Hf3Zr4N7 (C2/m), (100) in-plane biaxial strain of +3%, no out-of-plane cell relaxation
functional: PET-OMat-S (machine-learned potential)
strain energy E_s: 35.11 meV atom⁻¹
mean biaxial stress (tension positive): 14.85 GPa

ordered Mg0.5Hg0.25Zn0.25Se (P4mm)
functional: vdW-DF-cx
remark: doubtful: it relaxed to a cell whose proportions differ from the given one's by over 8%
ΔH_f: -0.85 eV/atom

Sn5SiGe6 (P31m), shear strain of +4.5% between the [1-100] and [11-20] directions
functional: r2SCAN+SOC
strain energy E_s: 6.917 meV atom⁻¹
τ: 1.819 GPa

Ni3Cu (I4/mmm)
functional: EAM (force field)
ΔE relative to R-3m: -13.65 meV atom⁻¹

NbSi4C3Ge2 (P3m1), under 3 GPa pressure
functional: DFT-PBEsol
mean atomic volume: 13.4 Å^3/atom

α-quartz SiO2 (P3221)
functional: CHGNet 0.3.0 (machine-learned potential)
K_0: 44 GPa
measured: bulk modulus = 37 GPa (quartz, 298 K)

ordered Cd0.5Zn0.5O (Cm), biaxial ε_∥ = -3%, (001) plane
functional: DFT-PBEsol
strain energy E_s: 8.921 meV atom⁻¹
mean biaxial stress (tension positive): -3.554 GPa

ordered PtNiSi0.5Ge1.5 (Pm), uniaxial [001] strain of -0.5%
functional: MACE-MPA-0 (machine-learned potential)
strain energy E_s: 0.125 meV atom⁻¹
longitudinal stress in uniaxial tension (+) or compression (−): -0.511 GPa

TiTaAl2 (P4/mmm)
functional: DFT-PBE
DOS near E_F (about ±0.2 eV): 0.687 states/eV per atom
polarization-averaged intraband plasma energy: 5.041 eV
Drude ħω_p (ab-plane component): 4.998 eV
Drude plasma frequency for light polarized along c: 5.126 eV
mean ρ_0 × λ over crystal directions: 10.19 10⁻¹⁶ Ω m²
(ρλ)_ab: 9.905 10⁻¹⁶ Ω m²

hexagonal boron nitride, biaxial ε_∥ = -1%, (0001) plane
functional: HSE06@PBE
computed bandgap: 4.89 eV
measured: unstrained BN (hexagonal, P63/mmc): band gap = 6.0 eV (direct)

ordered Sn0.4375Ge0.125Si0.4375 (P3m1), under 1 GPa pressure
functional: PET-MAD-S 1.6 (machine-learned potential)
mean atomic volume: 26.2 Å^3/atom

Ti2TaW3 (P3m1), +1.6% biaxial strain in the (0001) plane
functional: PET-OMat-S (machine-learned potential)
strain energy E_s: 6.256 meV atom⁻¹
mean biaxial stress (tension positive): 3.741 GPa

ordered Ba0.5Sr0.5ZrO3 (Cmcm), biaxial ε_∥ = +1.6%, (001) plane
functional: rigid-ion Morse (force field)
strain energy E_s: 8.561 meV atom⁻¹
mean biaxial stress (tension positive): 5.818 GPa

HfZr2Nb2N5 (Cm)
functional: DFT-PBEsol
mean atomic volume: 11.2 Å^3/atom

Pb3ZrTi2O9 (Cmm2)
functional: MACE-MPA-0 (machine-learned potential)
K_0: 68 GPa

Pb2SnSe3 (Cmcm)
functional: DFT-PBEsol
remark: doubtful: the k-mesh, or the interpolation on it, may be too coarse
ΔE relative to the P2/m configuration: -1.018 meV atom⁻¹